Calculated properties

- V3Ge/GaN(000-1) contact: r2SCAN meta-GGA interface energy 0.95 J/m²
- Co2Si/c-BN(110) contact: r2SCAN meta-GGA interface energy 3.77 J/m²
- V3Sb/O-terminated diamond(100) contact: r2SCAN meta-GGA interface energy -2.35 J/m²
- Hf3Rh5/β-Ga2O3(100) contact: r2SCAN meta-GGA interface energy -1.51 J/m²
- ScPd3/6H-SiC(0001) contact: r2SCAN meta-GGA interface energy 1.36 J/m²
- PdH/Ge(100) contact: r2SCAN meta-GGA interface energy -0.03 J/m²
- SnP3 on 4H-SiC(0001): r2SCAN meta-GGA interface energy 1.39 J/m²
- Nb3Ge on CdZnTe2(110): r2SCAN meta-GGA interface energy 0.89 J/m²
- NiSi/GaAs(110) contact: r2SCAN meta-GGA interface energy 1.26 J/m²
- RhSi/SiGe(100) contact: r2SCAN meta-GGA interface energy 1.19 J/m²
- Cu2Sb/AlGaN2(0001) contact: r2SCAN meta-GGA interface energy 1.42 J/m²
- PtSn2/Si(110) contact: r2SCAN meta-GGA interface energy 0.66 J/m²
- Mo on CdTe(001): r2SCAN meta-GGA interface energy 1.59 J/m²
- RhSi/InAs(100) contact: r2SCAN meta-GGA interface energy 1.37 J/m²
- La3In/CdS(0001) contact: r2SCAN meta-GGA interface energy -3.54 J/m²
- ScAg on GaN(0001): r2SCAN meta-GGA interface energy -1.12 J/m²
- Be on N-terminated diamond(001): r2SCAN meta-GGA interface energy 0.90 J/m²
- Ir2Si on Si(110), with segregated Pd: r2SCAN meta-GGA interface energy -0.41 J/m²
- TaPd3 on 4H-SiC(000-1): r2SCAN meta-GGA interface energy 1.39 J/m²
- IrTe2 on ZnO(10-10): r2SCAN meta-GGA interface energy 0.98 J/m²
- YAg/6H-SiC(0001) contact: r2SCAN meta-GGA interface energy 1.52 J/m²
- Ti5Si3/Si(100) contact, with interfacial Al: r2SCAN meta-GGA interface energy 0.93 J/m²
- Zr2Ga/AlAs(001) contact: r2SCAN meta-GGA interface energy 0.20 J/m²
- Gd3Si5 on 6H-SiC(000-1): r2SCAN meta-GGA interface energy 1.94 J/m²